Calculated properties

ωB97M-V/SMD//B3LYP-D4 predicts that the Si-H oxidation step for SiGe in aqueous PAA (peracetic acid) modeled with the Si(GeH3)2(SiH3)-H cluster (3 further explicit waters, etchant at 1 mol/L, one-step oxidation) (remark: this method missed its lab check; probably too high, as this functional overestimates saddles with a long O-O bond) has a Gibbs energy of the transition state relative to the separated reactants (Si-O forms, H-O forms, Si-H breaks, O-O breaks and H transfer, 25 °C) of 140.0 kJ/mol.
HSE06 gives trivalent Ge center back-bonded to two Ge atoms and one O atom near the Ge(001)/HfO2 interface (0.4 Å into the Ge from interface 2, the lower (001) face of Ge against HfO2, total charge 0, reaction: Ge• + H2 → Ge-H + H) (remark: one path at one site in one model; the released atom ends up bonded, not free; not checked against measurements) a ΔETS vs. DB⁰ + H2(g) of 0.89 eV and a reaction energy for infinitely separated reactants and products of 1.50 eV.
ωB97M-V//ωB97X-D3(BJ) gives the gas-phase dissociative electron attachment e⁻ + CH2=C=O → CO + CH2⁻ (parent molecule: ketene) (remark: not checked against measurements) an Eth (thermochemical, 0 K) of 2.76 eV.
r2SCAN + T-matrix and Boltzmann transport gives a substitutional aluminum dopant (AlC) in diamond (carbon) (charge +1, 2 unpaired electrons, no free-carrier scattering, 1e20 defects/cm³) (remark: this method missed its lab check on dopants that give free carriers; leaves out scattering by the defect's spin or reorientation; rough, as its spin state depends on the k-points; sensitive to a small gap between the defect's levels) an avg. phonon-defect scattering rate (ΔIFC only, f = 4 THz) of 0.51 ns⁻¹, an avg. phonon-defect scattering rate (ΔIFC only, f = 6 THz) of 2.8 ns⁻¹, an avg. phonon-defect scattering rate (ΔIFC only, f = 8 THz) of 10 ns⁻¹, an avg. phonon-defect scattering rate (ΔIFC only, f = 12 THz) of 96 ns⁻¹, an avg. phonon-defect scattering rate (ΔIFC only, f = 16 THz) of 220 ns⁻¹ and an avg. phonon-defect scattering rate (ΔIFC only, f = 24 THz) of 110 ns⁻¹.
ωB97M-V/C-PCM//B3LYP-D4 predicts that the aqueous cleavage of the Ge-O bond of GeH2(GeH3)-OH (a cluster model of germanium) by HF with H3O⁺ (3 further explicit waters, etchant at 1 mol/L, its parts already together, associative path) (remark: this method missed its lab check; in ωB97M-V/SMD it lies below a neighboring minimum, so is no barrier from that side) has a relative Gibbs energy of TS1 (Ge-F bond forming and H transfer, 25 °C, separated reactants taken as zero) of 7.8 kJ mol⁻¹.
r2SCAN+rVV10 predicts that wurtzite ZnO containing 25 at.% cadmium relative to total cations ((0001) film at +1% biaxial strain, one quasi-random Zn36Cd12O48 cell, single domain) (remark: this method missed its lab check) has a piezoelectric modulus d33,f of a laterally clamped film along the surface normal of 9.76 pm/V.
HSE06 predicts that polar orthorhombic ZrO2 (space group Pca2_1) with 3.12% of the cations replaced by Sc and 1.56% of the anions replaced by Cl (stress-free, one quasi-random Zr31ScO63Cl cell) (remark: not checked against measurements) has a Hill-averaged bulk modulus of 195 GPa and a G_VRH of 105 GPa.
RPBE//r2SCAN+rVV10 predicts that the reaction SiH2(g) → SiH2* (addition to dangling bonds; the Si atom bridges the two sites) at two bonded surface atoms (bare Si and bare Si) on otherwise H-covered Si(110) (1.25 nm² cell) (remark: not checked against measurements; a structure isn't fully relaxed) has an overall reaction energy, from the separated reactants to the product of -2.77 eV.
r2SCAN+rVV10 predicts that tetragonal (P42/nmc) ZrO2 with Co on 9.38% of the cation sites and compensating vacancies on 4.69% of the O sites (stress-free, one quasi-random Zr29Co3O61 cell) (remark: this method missed its lab check) has a ΔE vs. Pca2_1 of -39.7 meV per formula unit.
RPBE//rev-vdW-DF2 gives the adsorption system SiH3OC(CH3)(CHC(CH3)(O)) on rhodium (211) (remark: the same calculation in rev-vdW-DF2 missed its lab check on binding energies; a lower, chelated state may have been missed) a G_ads (harmonic), 10 Pa, 200 °C of 0.76 eV, a G_ads (harmonic), 10 Pa, 300 °C of 1.06 eV and a G_ads (harmonic), 10 Pa, 400 °C of 1.35 eV.
PBEsol + Landauer transport predicts that C at the Σ3 (112)[1-10] symmetric tilt grain boundary (coherent twin) in bcc Mo (interstitial, 8.22 solute atoms per nm²) (remark: the same calculation in r2SCAN missed its lab check on pure metals' clean boundaries) has a change in specific resistance relative to the clean grain boundary of 0.383 fΩ m², an area-specific resistance of 1.02 fΩ m², an average reflection probability R of 56.0 % and a Landauer–Büttiker conductance per unit area of 0.5461 ×10¹⁵ S/m².
scalar-relativistic r2SCAN predicts that a single gas-phase pair of neutral I and Tl atoms (lowest electronic state found, head-on collision, by centre-of-mass energy) (remark: not checked against measurements; lacks spin-orbit coupling, which matters here) has a r_min at 1 eV of 2.104 Å, a r_min at 3 eV of 2.019 Å, a r_min at 10 eV of 1.835 Å, a r_min at 30 eV of 1.595 Å and a r_min at 100 eV of 1.303 Å.
r²SCAN gives a substitutional nitrogen impurity at the oxygen site paired with a substitutional nitrogen impurity at the oxygen site (NO–NO) in anatase titanium dioxide in I41/amd (in its lowest form at each charge) (remark: the pair may not be bound; its two charges lie on unlike sites or axes; not checked against measurements) a (2+/2-) thermodynamic transition level above the valence band edge of 2.16 eV, a pressure coefficient of the energy separation from the VBM up to the (+2/-2) level of -14 meV/GPa and a ∂(E_CBM − ε(+2/-2))/∂P of 11 meV/GPa.
r²SCAN predicts that the Al vacancy on Al/Cu-terminated D513 Cu2Al3(11-20) (ideal cut) (remark: this method missed its lab check on pure metals' adatoms; this ideal face wouldn't be stable in equilibrium) has an activation energy for migration along [001] of 0.85 eV, an Arrhenius activation energy for diffusion (formation + migration) in direction [001], stoichiometric material at 300 °C of 1.70 eV, an Em⊥, migration barrier perpendicular to the [001] direction of 1.03 eV and an activation energy for diffusion perpendicular to [001] (formation + migration), stoichiometric crystal at 300 °C of 1.87 eV.
r2SCAN+rVV10 gives the reaction SiH3* → SiH2* + H* (decomposition of an adsorbed fragment; the group's H moves to a surface C atom that is bonded to its site) at two bonded surface atoms (Si-SiH3 and bare C) on otherwise H-passivated 4H-SiC(11-20) (1.07 nm² cell) a d(H-C) of the new bond, product of 1.10 Å.
ωB97X-D3(BJ) predicts that gaseous RuH2(PF3)2⁻ (doublet, anion of: dihydridobis(trifluorophosphine)ruthenium) has a center-to-ligand Ru-H separation of 1.682 Å, a center-to-ligand Ru-P separation of 2.145 Å, a ∠H–Ru–H of 83 degrees, a minimum H-Ru-P angle of 86 degrees, a maximum bond angle θ(H-Ru-P) of 170 degrees and a ∠P–Ru–P of 104 degrees.
LDA predicts that polar orthorhombic (Pca21) HfO2 with Er on 6.25% of the cation sites and compensating vacancies on 1.56% of the O sites ((111) film at -2% biaxial strain, one quasi-random Hf30Er2O63 cell, single domain, axis 1 the long one and 3 along the polarization as counted from fluorite) (remark: not checked against measurements) has an elastic constant C11 of 445 GPa, an elastic constant C22 of 414 GPa, an elastic constant C33 of 398 GPa, an elastic constant C23 of 148 GPa, an elastic constant C13 of 159 GPa and an elastic constant C12 of 196 GPa.
r2SCAN-D4//ωB97X-D3(BJ) gives dissociative ionization of gaseous V(NH2)3 to V(NH2)2⁺ + NH2 + 2e⁻ by electron impact (remark: not checked against measurements) an Eth (thermochemical, 0 K) of 10.14 eV.
r²SCAN gives an In atom (bonded to 5 O and 1 H; to 6 O without the defect; 2.00 Å from the defect) at an O vacancy holding one H (charge +1; as H on metal; the missing O was bonded to 2 In and 2 Zn; nearest metals In at 2.0 Å, Zn at 2.2 Å, In at 2.3 Å, Zn at 2.6 Å and In at 3.4 Å) in amorphous multicomponent oxide with In, Ga and Zn cations in a mole ratio of 4:2:3 (remark: not checked against measurements; a learned potential made the glass; without the cell's charged background, about 0.2 eV higher per unit of positive charge; with the core hole its sign may differ) an In 1s binding energy shift in the initial-state approximation, relative to the In mean in the pristine film of 0.50 eV and an initial-state In 1s core-level shift (CLS) from the same atom's binding energy in the pristine structure of 0.36 eV.
rev-vdW-DF2 predicts that Mn in place of one Ir atom 4.4 Å below the Ir(111) surface has a z(Mn) − z(top atoms of clean surface) of -4.41 Å, a distance of Mn from the ideal lattice position of 0.01 Å, a nearest Mn–Ir separation of 2.70 Å, a partial charge on Mn from Bader analysis of 0.79 e, a change in the slab's magnetic moment of 1.6 μB and a maximum atomic displacement d_max in the host of 0.03 Å.
r²SCAN gives a Zn atom (bonded to 5 O; 2.40 Å from the defect) at an O vacancy holding two H (charge +2; as one H on metal and a hydroxyl; the missing O was bonded to 4 In and 1 Zn; nearest metals Zn at 2.0 Å, In at 2.3 Å, In at 2.6 Å, In at 2.7 Å and In at 2.8 Å) in non-crystalline In-Zn oxide of metal composition In:Zn = 5:1 (remark: such values missed their lab check; a learned potential made the glass) a ⁶⁷Zn quadrupole coupling C_Q (eQV_zz/h) of 22.3 MHz and an EFG tensor asymmetry of 0.47.
harmonic transition-state theory on rev-vdW-DF2 gives the dissociation of adsorbed HCOO into adsorbed HCO and O on Ru(10-11) (remark: this method missed its lab check on barriers) a log10 kf(200 °C) in s⁻¹ of 5.0, a log10 kf(300 °C) in s⁻¹ of 6.3, a log10 kf(400 °C) in s⁻¹ of 7.2 and a log10 of the site-normalized backward rate constant in s⁻¹ at unit coverages, 300 °C of 0.4.
r2SCAN+rVV10 gives the Mo(C6H6)2/β-Mo2N(001) adsorption system, bare surface (coverage 0.69 per nm², intact) (remark: this method missed its lab check; partly dissociated, with a bond stretched by over 18%; the surface is metastable, as it has a lower form) an adsorption energy, defined as E(adsorbate/surface) − E(surface) − E(free adsorbate) of -3.89 eV.
r2SCAN-D4//PBE0-D3(BJ) gives the gas-phase reaction [Ti(vinyl)4]2 → 2 Ti(vinyl)4 (remark: not checked against measurements) a dissociation enthalpy at 298 K of 30.1 kJ mol⁻¹.
DD-PBE0 gives interstitial O in amorphous InGaZnO4 of low density (5.24 g/cm³) (at a site where it rests at charge 0 as a peroxide ion, with O bonded to Ga at 1.86 Å, In at 2.18 Å, and O bonded to Zn at 2.02 Å, In at 2.18 Å) (remark: a learned potential made the glass; not checked against measurements, and a related check on crystals missed; a single hole may be bound too weakly; one site in one model) a (0/1-) thermodynamic transition level below the conduction band edge of 1.03 eV, a (1-/2-) thermodynamic transition level below the conduction band edge of 1.76 eV, a (0/1-) thermodynamic transition level above the valence band edge of 2.69 eV and a (1-/2-) thermodynamic transition level above the valence band edge of 1.97 eV.
HSE06 on r2SCAN geometries predicts that an In atom (bonded to 5 O; 2.50 Å from the defect) at interstitial H (charge -1; as H on metal; nearest metals Zn at 1.7 Å, Zn at 1.7 Å, In at 2.5 Å, Ga at 3.0 Å and Zn at 3.2 Å) in amorphous In-Ga-Zn oxide (In:Ga:Zn = 2:1:1) (remark: such values missed their lab check, which had only other elements; a learned potential made the glass; usually not the lowest form at this charge) has a QCC C_Q for In-115 of 166 MHz.
ωB97M-V//r2SCAN+rVV10 predicts that SiH3(NiPr2) on hydroxyl-covered monoclinic HfO2 (-111) with μ1-OH, bridging OH and H2O densities of 2.3, 2.3 and 2.3 nm⁻², respectively (coverage 0.76 per nm², intact) (remark: not checked against measurements) has an adsorption energy, defined as E(adsorbate/surface) − E(surface) − E(free adsorbate) of -0.82 eV.
ωB97M-V/C-PCM//B3LYP-D4 gives the aqueous cleavage of the Si-Cl bond of SiCl2(OH)-Cl by F⁻ (3 further explicit waters, etchant at 1 mol/L, associative path) (remark: this method missed its lab check; the change with temperature is unreliable) a lg(k/s⁻¹) per bond from Eyring theory at 80 °C and c(etchant) = 1 mol/L of 6.9.
PBE0-D3(BJ)/SMD//B3LYP-D4 with no outer waters gives [Al(H2O)6]^3+ + C3H2O4^2- = [Al(C3H2O4)(H2O)4]^+ + 2 H2O (aqueous) (ligand, in any protonation state: malonate) (remark: the same calculation in ωB97M-V/SMD missed its lab check; the method's mean absolute error on like measurements is 8.8 log units) a lg K for complex formation at 25 °C of 25.8.
r²SCAN predicts that an O atom (neighbours Ga at 1.75 Å (which has 3 O), Ga at 1.78 Å (4 O); 3.68 Å from the defect) at an O vacancy holding one H (charge 0; as H on metal; the missing O was bonded to 2 Ga and 2 Zn; nearest metals Zn at 1.9 Å, Ga at 2.1 Å, Ga at 2.1 Å, Zn at 2.3 Å and Zn at 3.2 Å) in non-crystalline Ga-Zn oxide of metal composition Ga:Zn = 1:1 (remark: a learned potential made the glass; this form is never the stable one in HSE06) has an atomic s spin population ρs in the PAW sphere of 0.003 electrons and a p-orbital spin population in the atom's PAW sphere of 0.138 electrons.
RPBE//rev-vdW-DF2 predicts that SiH2I2(ads) → SiH2I(ads) + I(ads) on CoSi(100) with mixed Co/Si termination (remark: an adsorbate has partly split; it probably has a faster way to split) has a transition-state energy relative to the adsorbed reactant of 0.12 eV.
r2SCAN with a full core hole predicts that an O atom (neighbours Ga at 1.87 Å (which has 4 O), Ga at 1.88 Å (4 O), Ga at 2.04 Å (5 O)) in amorphous multicomponent oxide with In, Ga and Zn cations in a mole ratio of 1:3:2 (defect-free, quenched sample 2, 1 eV broadening, energy scale calibrated to ZnO's measured peak) (remark: not checked against measurements; a learned potential made the glass) has an O K-edge absorption cross section at the 1st of 2 peaks of 1.61 Mb and a maximum cross-section σ_max of O K-edge absorption peak 2 of 2 of 0.48 Mb.